Q: What does PBEsol give for a (111) slab of cubic SrF<sub>2</sub> (13.2 Å thick film)?
A: The computed band gap is 6.50 eV.

Task: estimate the rVV10 result for a 2D form of monoclinic ordered Sn<sub>0.5</sub>Ge<sub>0.5</sub>S<sub>0.5</sub>Se<sub>0.5</sub> in Pm (number of layers: 4).
Answer: computed band gap 0.69 eV

Q: What does WC give for a (110) slab of L21 VCo<sub>2</sub>Al (6.0 Å thick film)?
A: The computed band gap is 0.00 eV.

Task: estimate the PBE0 result for orthorhombic ordered In<sub>0.75</sub>Al<sub>0.125</sub>Ga<sub>0.125</sub>Te in Amm2.
Answer: computed band gap 1.29 eV

Task: estimate the r2SCAN result for trigonal HfSSe in P3m1.
Answer: computed band gap 0.86 eV

Task: estimate the HSEsol result for monoclinic HfCl<sub>4</sub> in P2/c.
Answer: computed band gap 5.16 eV

Task: estimate the PBEsol result for trigonal ordered Mg<sub>0.5</sub>Zn<sub>0.5</sub>S<sub>0.75</sub>Se<sub>0.25</sub> in P3m1.
Answer: computed band gap 1.90 eV

Task: estimate the PBEsol result for a (100) slab of epsilon-AuSn<sub>2</sub> (3.5 Å thick film).
Answer: computed band gap 0.00 eV
Experiment gives bulk AuSn2 (Pbca) a band gap of 0 eV (a metal, no gap).

Q: What does PBEsol+U give for rutile TiO2 in P42/mnm?
A: The computed band gap is 2.09 eV.
In the lab, it shows a band gap of 3.0 eV (rutile).

Q: What does GLLB-SC give for a (010) slab of orthorhombic ordered Si<sub>0.5</sub>Ge<sub>0.5</sub> in Pmm2 (5.9-Å-thick slab passivated with hydrogen)?
A: The computed band gap is 2.41 eV.
Measurements on Si0.5Ge0.5 (alloy, amorphous) find an optical gap of 1.43 eV (film, hydrogenated a-Si,Ge:H, about 50 at.% Ge, magnetron sputtered, Tauc plot).

Q: What does r2SCAN give for the (100) surface of Cd3SSe2 in Imm2 (4.3 Å film)?
A: The computed band gap is 2.35 eV.

Q: What does HSE06+D3(BJ) give for a (0001) slab of alpha-quartz SiO<sub>2</sub> in P3<sub>1</sub>21 (5.5 Å thick film)?
A: The computed band gap is 5.16 eV.
Measurements on bulk SiO2 (quartz, P3121) find a band gap of 9.0 eV (approximate).